Computed values

## amorphous HfO2 with 6.7 F per nm², ligand transfer F* + BCl3 → Cl* + BFCl2, which hands Cl to a top Hf atom (originally bonded to 5 F and 1 O), 1.19 nm² cell
r2SCAN+rVV10 results
remark: one patch of a glass that a learned potential made; the surface is metastable, as it has a lower form
new Cl–Hf bond length in the product: 2.35 Å

## HfF4(100) facet, ligand transfer F* + SiCl(CH3)3 → Cl* + SiF(CH3)3, which hands Cl to a top Hf atom (originally bonded to 6 F), 1.52 nm² cell
r2SCAN+rVV10 results
new Cl–Hf bond length in the product: 2.30 Å